DFT results

When an Al(Ga) center in intermetallic ZrNbGa in I4/mmm (1 out of 10) is calculated with HSE06, the near-Fermi-level density of states (DOS, window half-width ≈ 0.4 eV) is 0.641 states/eV per atom.